formula  space group  case  theory  remark  result
β-trisilicon tetranitride  -  complex formed by a hydrogen interstitial and a titanium-on-silicon substitution, charge -2, Cs symmetry, atom: the defect's H, with 2 Si, 1 Ti and 3 N as neighbours  DFT (r2SCAN)  -  maximum eigenvalue of the atom's 3×3 on-site Hessian block (all other atoms frozen) 10.8 eV/Å²; on-site IFC (intermediate axis, other atoms fixed) 9.32 eV/Å²; on-site force constant along the softest direction (all other atoms fixed) 7.51 eV/Å²; decrease in harmonic zero-point energy on replacing hydrogen with deuterium 85 meV
amorphous InGaZnO_x (In/Ga/Zn molar ratio 5/1/6)  -  In atom (with a share of the trapped electrons; neighbours O at 2.18, 2.25 and 2.27 Å; nearest metal Zn at 2.56 Å; 3.16 Å from the defect) at an O vacancy holding one H (charge -1; as H on metal; the missing O was bonded to 2 In and 2 Zn; nearest metals Zn at 1.9 Å, In at 2.1 Å, In at 2.1 Å, Zn at 2.5 Å and In at 3.2 Å)  DFT (r2SCAN)  such values missed their lab check, which had only other elements; a learned potential made the glass; it may ionize in a larger cell; metals trap two of the electrons, and in HSE06 such forms are almost never as stable as charge +1  ¹¹⁵In C_Q -336 MHz; quadrupole asymmetry parameter η 0.80
Si(100)-(2×1), with one H on each dimer atom  -  etch step (*O)2(*SiH)SiH + H(g) → (*O)(*SiH)SiH• + *OH (H• breaking the Si-O back bond, from the O side; O inserted in two of its back bonds), 1.18 nm² cell  r2SCAN+rVV10  its k-points omit Γ, so the gap may be too wide  position of the slab's highest filled level prior to reaction, with the vacuum level set to zero -5.26 eV; slab LUMO energy vs. vacuum before the reaction step -3.48 eV; E_HOMO − E_vac of the slab (after the step, any gaseous product desorbed) -5.15 eV; lowest unoccupied energy level of the slab relative to vacuum after the reaction step and removal of any gaseous product -3.63 eV
P21/c ZrO2 co-doped with 6.25% Y and 6.25% Gd on the cation sublattice, charge-compensated by vacancies on 3.12% of O sites  -  zero stress, one Zr28Y2Gd2O62 special quasirandom structure (SQS)  r2SCAN+rVV10  not checked against measurements; a more distorted form of the stress-free polar phase is lower  energy difference from the polar Pca2_1 phase, E − E(Pca2_1) -27.9 meV per formula unit
gas-phase reaction SiH3(CH2SiMe3) → SiH3 + CH2SiMe3  -  -  ωB97M(2)//PBE0-D3(BJ)  -  BDE_298 375.0 kJ mol⁻¹
the reaction Mo((CH3)3CN)2(N(CH3)2)2* + O* → Mo(CH3C(CH2)(CH3)N)((CH3)3CN)(N(CH3)2)2* + OH* on Mo(110) precovered with 9.1 O per nm²  -  1.75 nm² cell  harmonic transition-state theory on optB88-vdW//rev-vdW-DF2  the same calculation in rev-vdW-DF2 missed its lab check on clean surfaces' barriers; the layer rearranges into a higher form than its reference, and a lower one may exist; may be too fast, as any rise to the separated fragments isn't counted  log₁₀(k_1/s⁻¹), forward step, per site with θ = 1 for each adsorbed reactant, T = 200 °C -4.4; log₁₀(k_1/s⁻¹), forward step, per site with θ = 1 for each adsorbed reactant, T = 300 °C -1.3; log₁₀(k_1/s⁻¹), forward step, per site with θ = 1 for each adsorbed reactant, T = 400 °C 0.9
scandium trialuminide  Pm-3m, no. 221  zirconium-on-aluminum substitution  r2SCAN + defect scattering theory  not checked against measurements  residual resistivity per atomic percent in the dilute limit 32.2 μΩ cm per at.%
Cu2Al3  P-3m1, no. 164  interstitial aluminum  PBEsol + transition-state theory with r2SCAN vibrations  the same calculation in r2SCAN missed its lab check on diffusion in compounds  log10(D_defect,c / cm² s⁻¹) at 300 °C -6.8
threefold-coordinated Si atom with one dangling bond and three N neighbours, near the interface between Si3N4 and the polar faces of GaN  -  5.1 Å into the amorphous Si3N4 from interface 2, the N face, (000-1), of GaN against Si3N4, total charge 0, reaction: Si• + HF → Si-F + H  LC-ωPBE  one path at one site in one model; the start was held apart, and is no minimum; the path dips below its start; not checked against measurements  ΔE_IS vs. DB⁰ + HF(g) -0.13 eV
amorphous In-Ga-Zn oxide (In:Ga:Zn = 3:1:1)  -  In atom (bonded to 6 O at 2.11 to 2.37 Å), defect-free, quenched sample 3  HSE06 on r2SCAN geometries  such values missed their lab check, which had only other elements; a learned potential made the glass  ¹¹⁵In C_Q 222 MHz
bare Cu(111) slab  -  O atom (in C3H9GeO3; bonded to C and Ge, and to Cu of the surface; one of 2 alike) of reacted Ge(OMe)4 (split into C3H9GeO3 (on Cu) and CH3O (on Cu)), adsorption density 1.14 nm⁻²  r2SCAN on r2SCAN+rVV10 geometries  other products may be lower  O Bader charge (ground state) -1.20 e; Bader charge on O in the core-hole state, including the charge of the hole -0.74 e; extra electrons in the adsorbate's Bader volumes with the core hole relative to the ground state (overestimate of charge transfer) 0.54; max–min spread in initial-state O 1s chemical shifts among like atoms 0.05 eV
(100)-(2×1) Si0.5Ge0.5 with one H on each dimer atom  -  etch step (*Ge)2(*SiH)GeH + H(g) → (*Ge)2GeH2 + *SiH• (H• breaking the Ge-Si dimer bond, from the Ge side), lateral cell area of 1.22 nm²  r2SCAN+rVV10  this method missed its lab check on barriers; no saddle was found; one random arrangement of the alloy; semilocal DFT tends to lower or remove radicals' barriers  E_TS − E_IS 0.00 eV
6-atom Cu cluster on hydroxylated monoclinic HfO2(-111), with 2.3 terminal OH and 2.3 bridging OH per nm²  -  putative global minimum, unreacted with the surface  DFT (PBEsol)  the same calculation in r2SCAN+rVV10 missed its lab check  cluster binding energy per atom vs. separated adatoms on the surface (positive = bound) 1.44 eV; ΔE for detaching one adatom to infinite separation on the surface 1.71 eV; ΔE per atom relative to bulk metal 1.43 eV; E_b/n relative to isolated gas-phase atoms (positive = bound) 2.65 eV; fragmentation energy into adsorbed clusters of 4 and 2 atoms 0.50 eV; fragmentation energy into adsorbed clusters of 3 and 3 atoms 1.82 eV
CuAu-type In0.5Ga0.5As  -  complex formed by a hydrogen interstitial and a silicon-on-gallium substitution, In and Ga in alternate (001) planes (the real alloy is mostly random), charge 0, atom: As with 1 Si at 2.38 Å, 1 Ga at 2.49 Å and 2 In at 2.65 Å, 2.4 Å from the defect  PBEsol ΔSCF on r2SCAN geometries  such values missed their lab check; one k-point can split like atoms by about 0.3 eV  E_B(As 3d) − E_B(As 3d, perfect crystal) 0.18 eV
gaseous CF3Cl⁺  -  doublet, cation of: chlorotrifluoromethane  ωB97X-D3(BJ)  -  centre-to-ligand C–F distance 1.250 Å; r(C-Cl) 2.466 Å; narrowest Cl–C–F angle 95 deg; maximum Cl-C-F angle 97 deg; F–C–F angle 119 deg
O vacancy with added H near the amorphous Al2O3/amorphous InGaZnO4 interface  -  distance from interface 1 into the amorphous InGaZnO4: 2.4 Å  HISS  one site in one model; a nearby site is lower; a lower state of another sort isn't counted; a lower structure may be missing; the passivant doesn't stay bonded at the defect; includes a wider rearrangement of the stack; not checked against measurements  E_bind of H (isolated-atom reference, positive = stable against loss of the atom), E_F at the amorphous InGaZnO4 VBM 6.89 eV; H binding energy with E_F at midgap of a-InGaZnO4 (free-atom reference, positive = bound) 5.12 eV
isolated Cl⁰–Sc⁰ atom pair  -  most stable electronic state found within the spin-unrestricted approach  scalar-relativistic MP2  unlike r2SCAN's  N↑ − N↓ at 1 Å separation 0.00; N↑ − N↓ at 1.1 Å separation 0.00; N↑ − N↓ at 1.2 Å separation 0.00; N↑ − N↓ at 2 Å separation 0.00
SiO2(101) (α-cristobalite, 4.9 single silanols/nm²)  -  band of the bend of OH bonded to Hf and Si (mixed with the bend of OH bonded to Si; motion of the slab's own bonds; the higher in wavenumber of 2 such; 2 modes per cell) at the reacting site before the step Hf-O-H* + HfCl4 → Hf-O-HfCl3* + HCl (earlier: HfCl4 binds at O-H and loses Cl as HCl, then H2O replaces the grafted group's Cl with OH, releasing HCl (three times)), lateral cell size 1.6 nm²  DFT (PBEsol)  such values missed their lab check in r2SCAN+rVV10  intensity-weighted mean harmonic frequency 974 1/cm
vacancy of Se beside a vacancy of Se across the layer in free-standing monolayer SnSe (puckered)  -  -  r2SCAN+rVV10  the same atoms are lower as another defect; an unsure charge correction; such values missed their lab check  (2-/-) double acceptor level above the valence band 1.25 eV; (2-/-) double acceptor level below the conduction band 0.14 eV; absolute (-1/-2) transition level (vacuum level = 0) -3.40 eV
MeCpH adsorbed on hydroxylated α-Al2O3(0001), with 15.3 bridging OH per nm²  -  undissociated, 0.73 molecules/nm²  r2SCAN+rVV10  -  E_def(surface) 0.03 eV; E_def(adsorbate) 0.01 eV; interaction energy of the strained adsorbate and surface in the distortion/interaction analysis -0.70 eV; non-local van der Waals contribution to the adsorption energy -0.35 eV
gaseous Al2(C8H5F3NO)2(OtBu)4 (C8H5F3NO has SMILES [O-]C(=Cc1ccccn1)C(F)(F)F)  -  from the crystal with space group P21/c, 4 formula units per primitive cell  rev-vdW-DF2  -  total dipole moment 5.63 D; average aluminum–oxygen bond length 1.833 Å; average aluminum–nitrogen bond length 2.089 Å
Co(acac) adsorbed on Si-terminated CoSi2(111)  -  acac: acetylacetonate  r2SCAN+rVV10//rev-vdW-DF2  the same calculation in rev-vdW-DF2 missed its lab check  formation energy referenced to solid Co and gas-phase CH4, H2O and H2 4.84 eV
dissociative ionization of gaseous CoF2(OH) to CoF2⁺ + OH + 2e⁻ by electron impact  -  -  CCSD(T)//ωB97X-D3(BJ)  not checked against measurements  thermochemical threshold E_th(0 K) 13.40 eV
am-InGaZnO4  -  O atom (bonded to 3 In and 1 Zn; 3.02 Å from the defect) at interstitial H (charge +1; as a hydroxyl; nearest metals Zn at 2.3 Å, Ga at 2.4 Å, Zn at 2.8 Å, In at 3.0 Å and Ga at 3.1 Å)  DFT (r2SCAN)  not checked against measurements; a learned potential made the glass; the structure isn't a minimum in HSE06; includes a lasting rearrangement of the glass; without the cell's charged background, about 0.2 eV higher per unit of positive charge; with the core hole its sign may differ  initial-state contribution to the O 1s binding energy shift from the average over O atoms in the defect-free film -0.03 eV; initial-state chemical shift of the O 1s XPS binding energy from the same atom's defect-free value 0.09 eV
gas-phase dissociative ionization e⁻ + BCpCl2 → BCpCl⁺ + Cl + 2 e⁻  -  -  ωB97M-V//ωB97X-D3(BJ)  not checked against measurements  thermochemical threshold E_th(0 K) 9.90 eV
amorphous In-Zn oxide (In:Zn = 1:3)  -  O atom (bonded to 1 In and 2 Zn; 3.56 Å from the defect) at interstitial H (charge -1; as H on metal; nearest metals Zn at 1.7 Å, Zn at 1.7 Å, Zn at 2.9 Å, In at 2.9 Å and Zn at 3.1 Å)  HSE06 on r2SCAN geometries  such values missed their lab check; a learned potential made the glass; usually not the lowest form at this charge  ¹⁷O QCC (C_Q) 3.95 MHz
gas-phase reaction [GaMe2(NH2)]2 → 2 GaMe2(NH2)  -  -  CCSD(T)//PBE0-D3(BJ)  not checked against measurements  ΔH_diss(298 K) 190.7 kJ mol⁻¹
amorphous InGaZnO_x (In/Ga/Zn molar ratio 1/1/2)  -  O atom (bonded to 1 Ga and 3 Zn; 2.87 Å from the defect) at an O vacancy (charge 0; the missing O was bonded to 2 Ga and 1 Zn; nearest metals Ga at 1.4 Å, Ga at 1.4 Å, Zn at 2.1 Å, In at 3.1 Å and Zn at 3.2 Å)  DFT (r2SCAN)  not checked against measurements; a learned potential made the glass; with the core hole its sign may differ  initial-state contribution to the O 1s binding energy shift from the average over O atoms in the defect-free film 0.47 eV; initial-state chemical shift of the O 1s XPS binding energy from the same atom's defect-free value 0.55 eV
NiSi2  -  open step along [11-2] on the (111) surface, fluorite structure, unreconstructed, terrace ending in a whole Si-Ni-Si layer, one layer high, from the vicinal (132) surface with terraces 7.6 Å wide, third lowest-energy edge termination in PBEsol at midway chemical potentials, whose least coordinated atom is Ni with 4 neighbours, with 1 fewer Si atom per period than the crystal and its terraces would have, mean over the Ni atoms with 7 neighbours within 2.80 Å  DFT (PBEsol)  -  outward displacement from the bulk position normal to the vicinal surface -0.05 Å; average bond length change relative to bulk -0.8 %; centroid of the occupied d-projected DOS with respect to E_F -3.21 eV
bare Rh(111) slab  -  surface Rh atom (bonded to 9 Rh, and to C of the adsorbate; level with the adsorbate-free surface's top heavy atom; one of 3 alike) beside reacted ZnMe2 (split into CH3Zn (on Rh) and CH3 (on Rh)), adsorption density 1.01 nm⁻²  PBEsol ΔSCF on r2SCAN+rVV10 geometries  its lab check passed, but had no case like this; other products may be lower  Rh 3d5/2 binding energy (referenced to the Fermi level, calibrated to one measured line) 306.95 eV; Rh 3d5/2 core-level shift with respect to the substrate line -0.27 eV
CaZn2Si2  I4/mmm, no. 139  crystal structure from r2SCAN  DFT (r2SCAN)  -  ρ₀λ product along a (constant mean free path approximation) 23.9 ×10⁻¹⁶ Ω m²; ρ₀λ product along c (constant mean free path approximation) 32.9 ×10⁻¹⁶ Ω m²; resistivity-mean free path product ρλ in the constant-λ approximation (from the orientationally averaged conductivity) 26.3 ×10⁻¹⁶ Ω m²
gas-phase dissociation Me2CO → CH3CO + CH3  -  parent molecule: acetone  PBE0-D3(BJ)//ωB97X-D3(BJ)  not checked against measurements  bond cleavage energy at 0 K 3.52 eV